At the DFT (r2SCAN) level, V$_{3}$Cr$_{3}$Si$_{2}$ (space group R32) shows a C$_{11}$ of 437 GPa, a C$_{12}$ of 137 GPa, a C$_{13}$ of 145 GPa, a C$_{33}$ of 426 GPa, a C$_{44}$ of 159 GPa and a C$_{14}$ of 14.4 GPa. According to r2SCAN+rVV10, SrBi$_{2}$Cu$_{2}$O$_{4}$Te$_{2}$ (space group I4/mmm) has a C$_{11}$ of 105 GPa, a C$_{12}$ of 61.1 GPa, a C$_{13}$ of 24.1 GPa, a C$_{33}$ of 39.5 GPa, a C$_{44}$ of 20.9 GPa and a C$_{66}$ of 46.1 GPa. According to DFT (r2SCAN), Nb$_{2}$MoSb (space group Ama2) has a C$_{44}$ of 131 GPa, a C$_{55}$ of 89.5 GPa and a C$_{66}$ of 90.6 GPa. According to r2SCAN+rVV10, PdPtS$_{4}$ (space group C2/m) has a C$_{11}$ of 35.7 GPa, a C$_{12}$ of 17.0 GPa, a C$_{13}$ of 21.1 GPa, a C$_{22}$ of 161 GPa, a C$_{23}$ of 52.1 GPa and a C$_{33}$ of 149 GPa. At the DFT (r2SCAN) level, Sr$_{8}$InGa$_{2}$ (space group C2/m) shows a C$_{44}$ of 16.8 GPa, a C$_{55}$ of 6.9 GPa, a C$_{66}$ of 17.0 GPa, a C$_{15}$ of -3.5 GPa, a C$_{25}$ of -0.5 GPa and a C$_{35}$ of -1.1 GPa. According to r2SCAN+rVV10, Sr$_{6}$S$_{5}$ (space group C2/m) has a C$_{44}$ of 34.9 GPa, a C$_{55}$ of 35.4 GPa, a C$_{66}$ of 29.9 GPa, a C$_{15}$ of -7.1 GPa, a C$_{25}$ of 7.2 GPa and a C$_{35}$ of 0.1 GPa. At the r2SCAN+rVV10 level, Ni$_{3}$PtSe$_{8}$ (space group R$\bar{3}$m) shows a C$_{11}$ of 145 GPa, a C$_{12}$ of 57.1 GPa, a C$_{13}$ of 16.1 GPa, a C$_{33}$ of 44.2 GPa, a C$_{44}$ of 2.8 GPa and a C$_{14}$ of -2.1 GPa. At the r2SCAN+rVV10 level, La$_{6}$AsTe$_{5}$ (space group C2/m) shows a C$_{46}$ of 25.0 GPa. According to r2SCAN+U, Rb$_{2}$NaMn$_{3}$F$_{12}$ (space group P$\bar{1}$) has a C$_{11}$ of 54.6 GPa, a C$_{12}$ of 17.8 GPa, a C$_{13}$ of 21.4 GPa, a C$_{22}$ of 76.4 GPa, a C$_{23}$ of 23.7 GPa and a C$_{33}$ of 65.4 GPa. According to DFT (r2SCAN), Sr$_{2}$IrO$_{5}$ (space group Pnma) has a C$_{44}$ of 57.9 GPa, a C$_{55}$ of 56.6 GPa and a C$_{66}$ of 51.6 GPa. At the DFT (r2SCAN) level, Y3InS6 (space group Pnnm) shows a C$_{44}$ of 41.3 GPa, a C$_{55}$ of 40.0 GPa and a C$_{66}$ of 39.0 GPa. At the DFT (r2SCAN) level, InAl$_{2}$N$_{3}$ (space group Cc) shows a C$_{11}$ of 357 GPa, a C$_{12}$ of 118 GPa, a C$_{13}$ of 81.9 GPa, a C$_{22}$ of 355 GPa, a C$_{23}$ of 87.6 GPa and a C$_{33}$ of 370 GPa. At the r2SCAN+U level, InGa$_{2}$MoO$_{6}$ (space group C2/c) shows a C$_{44}$ of 73.9 GPa, a C$_{55}$ of 65.6 GPa, a C$_{66}$ of 59.9 GPa, a C$_{15}$ of -5.1 GPa, a C$_{25}$ of 6.5 GPa and a C$_{35}$ of -1.1 GPa. According to DFT (r2SCAN), Cu$_{2}$ZnSiTeSe$_{3}$ (space group Cm) has a C$_{46}$ of -0.8 GPa. At the DFT (r2SCAN) level, MoRu$_{5}$ (space group Cm) shows a C$_{46}$ of -3.9 GPa. At the DFT (r2SCAN) level, Y3PdCu2 (space group Cmmm) shows a C$_{44}$ of 33.9 GPa, a C$_{55}$ of 34.7 GPa and a C$_{66}$ of 34.7 GPa.